{"compound": "amorphous Ta2O5 with 4.7 OH per 100 Å² of surface", "system": "reaction C5H7O2* + H2O → Hacac + OH* at a full inhibitor layer of acetylacetone (enol) (bound by Hacac + OH* → C5H7O2* + H2O; 3.1 per nm²), in-plane cell area 1.27 nm²", "method": "optB88-vdW//r2SCAN+rVV10", "remark": "r2SCAN+rVV10 missed its lab check on layers' densities and losses; one patch of a glass that a learned potential made; the slab has a lower form", "reaction energy (from the separated reactants to the adsorbed products) [eV]": -0.39, "reaction energy (from the separated reactants to the separated products) [eV]": 1.19, "reaction energy (from the separated reactants to the separated products, with the surface annealed) [eV]": 1.05, "desorption energy of the gaseous product [eV]": 1.58}
{"compound": "the reaction TiBr4(g) + 7/2 [AlCl3]2(g) + 13/2 H2(g) → Al3Ti(s) + 4 AlBrCl2(g) + 13 HCl(g)", "method": "ωB97M-V with measured sublimation enthalpies and rev-vdW-DF2's formation energy of the solid", "remark": "this method missed its lab check", "reaction enthalpy at 298 K [eV]": 16.22}
{"compound": "bare (110) face of RuAl", "system": "F atom (bonded to C; one of 6 alike) of intact adsorbed hexafluorobutadiene, 1.00 nm⁻² coverage", "method": "r2SCAN ΔSCF on r2SCAN+rVV10 geometries", "remark": "not checked against measurements; at best metastable, as a reacted form is lower", "core-level F 1s binding-energy shift (relative to F bonded to C in gaseous C4F6, 1.31 Å from its heavy neighbour, after adding the adsorbate-free surface's work function) [eV]": -4.07, "initial-state part of the F 1s shift (relative to F bonded to C in gaseous C4F6, 1.31 Å from its heavy neighbour, after adding the adsorbate-free surface's work function) [eV]": -1.46, "final-state (screening) part of the F 1s shift (relative to F bonded to C in gaseous C4F6, 1.31 Å from its heavy neighbour, after adding the adsorbate-free surface's work function) [eV]": -2.61}
{"compound": "bare W(110)", "system": "tetrakis(ethylmethylamido)hafnium adsorbed on a full inhibitor layer of aniline (bound by aniline → C6H6N* + ½ H2; 2.0 per nm²), less one molecule per cell,, 1.48 nm² cell", "method": "optB88-vdW//r2SCAN+rVV10", "remark": "not checked against measurements", "molecular adsorption energy (negative if bound) [eV]": -1.61}
{"compound": "amorphous Ga-Zn oxide (Ga:Zn = 1:5)", "system": "Zn atom (bonded to 4 O; 4.00 Å from the defect) (the higher in coupling of 2 such) at an O vacancy holding one H (charge -1; as H on metal; the missing O was bonded to 1 Ga and 3 Zn; nearest metals Zn at 1.4 Å, Zn at 1.9 Å, Zn at 2.0 Å, Ga at 2.3 Å and Zn at 3.3 Å)", "method": "HSE06 on r2SCAN geometries", "remark": "such values missed their lab check; a learned potential made the glass; it may ionize in a larger cell; metals trap two of the electrons, and in HSE06 such forms are almost never as stable as charge +1", "quadrupole coupling C_Q of ⁶⁷Zn [MHz]": 27.6}
{"compound": "amorphous In-Ga-Zn oxide (In:Ga:Zn = 1:3:2)", "system": "Ga atom (bonded to 4 O; 2.67 Å from the defect) at an O vacancy holding two H (charge +2; as one H on metal and a hydroxyl; the missing O was bonded to 2 In and 1 Ga; nearest metals Ga at 1.9 Å, In at 2.1 Å, In at 2.2 Å, Ga at 3.2 Å and Ga at 3.2 Å)", "method": "LAK on r2SCAN geometries", "remark": "such values missed their lab check; a learned potential made the glass", "quadrupole coupling C_Q of ⁷¹Ga [MHz]": 18.0}
{"compound": "InP", "system": "Cd-for-In substitution (CdIn), net charge -1 per defect, number density 1 x 10^20/cm^3, scattering by free charge carriers excluded", "method": "HSE06 (partly with r2SCAN force constants) + T-matrix and Boltzmann transport", "remark": "the same calculation in r2SCAN missed its lab check on dopants that give free carriers; the defect's scattering is probably a little low", "mean phonon-defect scattering rate (0.5 THz) [ns⁻¹]": 0.0066, "mean phonon-defect scattering rate (1 THz) [ns⁻¹]": 0.16, "mean phonon-defect scattering rate (1.5 THz) [ns⁻¹]": 2.9, "mean phonon-defect scattering rate (2 THz) [ns⁻¹]": 25, "mean phonon-defect scattering rate (3 THz) [ns⁻¹]": 24}
{"compound": "gaseous Hf(SiMe3)Cl3⁻", "system": "doublet, anion of: trichloro(trimethylsilyl)hafnium", "method": "ωB97X-D3(BJ)", "zero-point energy [eV]": 3.100}
{"compound": "silicon (100) surface in the 2×1 reconstruction with one chlorine atom at each end of every dimer", "system": "etch step (*Si)2(*SiCl)Si• + NF3(g) → (*Si)2(*SiCl)SiF + NF2(g) (the dangling bond taking F from NF3), A_cell = 1.18 nm²", "method": "transition-state theory on HSE06-D3(BJ)//r2SCAN+rVV10 with a CCSD(T) cluster correction", "remark": "this method missed its lab check on barriers; semilocal DFT tends to lower or remove radicals' barriers", "log10 of the rate of crossing the barrier in s⁻¹ (from the gas at 1 Torr, per free site, 25 °C)": -2.2, "log10 of the rate of crossing the barrier in s⁻¹ (from the gas at 1 Torr, per free site, 250 °C)": 0.0, "log10 of the rate of crossing the barrier in s⁻¹ (from the gas at 1 Torr, per free site, 600 °C)": 1.4, "log10 of the rate constant of crossing the barrier in s⁻¹ (from the adsorbed state, 25 °C)": 6.4}
{"compound": "amorphous phase of W2C", "system": "NM calculation", "method": "RPBE on rescaled r2SCAN cells", "remark": "not checked against measurements; a learned potential made the glass", "density [g/cm³]": 16.11}
{"compound": "BaSb3", "space_group": "C2/m", "system": "r2SCAN structure, axes c < b < a", "method": "r2SCAN + spin-orbit coupling + Boltzmann transport with a constant mean free path", "remark": "not checked against measurements; without dispersion, so weakly bound layers or chains may lie too far apart", "transverse orbital magnetoresistance Δρ/ρ (averaged over three axes, with field times mean free path at 100 T nm) [%]": 2.5, "transverse orbital magnetoresistance Δρ/ρ (averaged over three axes, with field times mean free path at 1000 T nm) [%]": 100, "longitudinal orbital magnetoresistance Δρ/ρ (averaged over three axes, with field times mean free path at 100 T nm) [%]": 0.77, "longitudinal orbital magnetoresistance Δρ/ρ (averaged over three axes, with field times mean free path at 1000 T nm) [%]": 12}
{"compound": "inward diffusion of N at the Ni/Si-terminated NiSi(111) surface", "system": "axes b < a < c, the most weakly bound atom of an adsorbed layer of 10.4 N atoms/nm² (8 per cell), with the others left on the surface, from its most stable site up to 2.15 Å deep to that 2.15 to 4.3 Å deep", "method": "RPBE + harmonic transition-state theory on rescaled rev-vdW-DF2 geometries and vibrations", "remark": "not checked against measurements; a whole plane shifted sideways, so it may depend on the slab's size; metastable, as a structure with a displaced host atom lies lower", "log10 of the rate constant in s⁻¹ (200 °C)": -6.0, "log10 of the rate constant in s⁻¹ (300 °C)": -2.7, "log10 of the rate constant in s⁻¹ (400 °C)": -0.4}
{"compound": "SiGe model cluster SiH(OH)2-GeH3 at the second intermediate of its silicon–germanium bond cleavage by HF in aqueous medium", "system": "3 further explicit waters, etchant at 1 mol/L, associative path; at this point: with the bond broken and a new group on the center", "method": "ωB97M-V/SMD//B3LYP-D4", "intrinsic atomic orbital charge on the central Si [e]": 1.75, "intrinsic atomic orbital charge on the leaving Ge [e]": -0.29, "Si-F Wiberg bond order (new bond)": 0.61}
{"compound": "iPrOH adsorbed on Si0.5Ge0.5(100), with OH on each dimer's Si and H on its Ge, on alternate sides of the row", "system": "coverage 0.82 per nm², intact", "method": "HSE06-D3//r2SCAN+rVV10", "remark": "not checked against measurements; one random arrangement of the alloy", "adsorption energy (negative if bound) [eV]": -0.78}
{"compound": "amorphous Ga-Zn oxide (Ga:Zn = 1:2)", "system": "Ga atom (bonded to 4 O; 2.28 Å from the defect) at interstitial H (charge -1; as a hydroxyl; nearest metals Ga at 2.3 Å, Ga at 2.5 Å, Ga at 2.6 Å, Zn at 3.1 Å and Zn at 3.1 Å)", "method": "HSE06 on r2SCAN geometries", "remark": "such values missed their lab check; a learned potential made the glass; metals trap two of the electrons, and in HSE06 such forms are almost never as stable as charge +1", "quadrupole coupling C_Q of ⁷¹Ga [MHz]": -14.3}
{"compound": "HfZrO4", "space_group": "Pc, No. 7", "system": "La-for-Hf substitution (LaHf), polar orthorhombic phase, Hf and Zr in alternate (001) planes, charge +2, spin 3/2, about C1 symmetry, nucleus: Zr with 7 O at 2.03 to 2.28 Å, 7.65 Å from the atom with the most spin", "method": "HSE", "remark": "a lower, rearranged state exists; the defect's images may have set the spin's place", "quadrupole coupling eQVzz/h of ⁹¹Zr [MHz]": 23.4, "field-gradient asymmetry η": 0.63, "net spin on the atom (in its Voronoi cell) [electrons]": 0.008, "net s spin on the atom (in its PAW sphere) [electrons]": 0.002, "net p spin on the atom (in its PAW sphere) [electrons]": 0.003, "net d spin on the atom (in its PAW sphere) [electrons]": 0.002}
{"compound": "absorbed moisture (a single H2O, molecular or as two -OH groups) in amorphous indium-gallium-zinc oxide with a metal atom ratio of 2:1:1", "system": "at a site beside a void where it rests at charge 0 as a whole molecule, with O bonded to Zn at 2.11 Å, Fermi level at the conduction band minimum, against water vapour", "method": "DD-PBE0", "remark": "a learned potential made the glass; not checked against measurements, and a related check on crystals missed; without dispersion; one site in one model", "formation energy (charge 0) [eV]": -0.91}
{"compound": "the reaction AlF3* → AlF2* + F* on Ru(0001)", "method": "rev-vdW-DF2", "Al-F distance in the transition state (breaking bond) [Å]": 2.74, "magnitude of the transition state's imaginary frequency (rigid slab) [cm-1]": 118, "net Bader charge on the adsorbate in the transition state [e]": -0.19, "zero-point correction to the forward barrier [eV]": -0.04}
{"compound": "LaIrIn5", "space_group": "P4/mmm", "system": "r2SCAN structure", "method": "PBEsol + Boltzmann transport with a constant mean free path", "remark": "the same calculation in r2SCAN missed its lab check", "ordinary weak-field Hall coefficient at 295 K (negative if electron-like) (field along a) [×10⁻¹⁰ m³/C]": 1.28, "ordinary weak-field Hall coefficient at 295 K (negative if electron-like) (field along c) [×10⁻¹⁰ m³/C]": -4.96, "ordinary weak-field Hall coefficient at 295 K (negative if electron-like) (averaged over directions) [×10⁻¹⁰ m³/C]": -0.798}
{"compound": "isolated slab with 4 metal-atom layers built from bulk ferroelectric Pca21 ZrO2 in the (100) orientation", "system": "uncapped clean surfaces, c-axis polar", "method": "one-shot HSE06 on r2SCAN+rVV10 orbitals and geometries", "remark": "not checked against measurements", "energy of the crystal that it was cut from relative to the bulk monoclinic (P21/c) phase [meV per cation]": 62.4}
{"compound": "gas-phase dissociative ionization e⁻ + VO(OMe)2 → VO(OMe)⁺ + OCH3 + 2 e⁻", "method": "B2GP-PLYP-D3(BJ)//ωB97X-D3(BJ)", "remark": "not checked against measurements", "thermochemical threshold energy at 0 K [eV]": 11.88}
{"compound": "polar o-phase HfO2 with Zr replacing 25% of the cations plane by plane, in adjacent cation planes normal to its a axis", "system": "uniform switching with interconversion of polar and spacer layers, Hf24Zr8O64 supercell, no external stress", "method": "r²SCAN", "remark": "the same calculation in r2SCAN+rVV10 missed its lab check; another path to the same state is lower; real films switch at far lower fields", "intrinsic coercive field from the path's steepest slope (forward) [MV/cm]": 15.3, "intrinsic coercive field from the path's steepest slope (backward) [MV/cm]": 15.2}
{"compound": "GeH(GeH3)2-H + H2O2 reaction (Ge–H oxidation, aqueous, Ge cluster model)", "system": "one-step oxidation pathway at c_etchant = 1 M, model with 6 additional explicit H₂O", "method": "PBE0-D3(BJ)/SMD//B3LYP-D4", "remark": "this method missed its lab check", "Gibbs energy of the reactant complex relative to the separated reactants (25 °C) [kJ/mol]": 23.4, "Gibbs energy of the transition state relative to the separated reactants (Ge-O forms, H-O forms, Ge-H breaks, O-O breaks and H transfer, 25 °C) [kJ/mol]": 127.3, "Gibbs energy of the product complex relative to the separated reactants (25 °C) [kJ/mol]": -332.3}
{"compound": "cubic Y2O3", "space_group": "Ia-3", "system": "interstitial Mo", "method": "r²SCAN", "remark": "the spin is unsure; a lower state may be missing", "unpaired electrons (charge 0)": 0.0, "local moment on the Mo atom (charge +5, in its PAW sphere) [μB]": 0.79, "local moment on the Mo atom (charge +4, in its PAW sphere) [μB]": 1.47, "local moment on the Mo atom (charge +3, in its PAW sphere) [μB]": 2.28, "local moment on the Mo atom (charge +2, in its PAW sphere) [μB]": 1.55, "local moment on the Mo atom (charge +1, in its PAW sphere) [μB]": 0.75}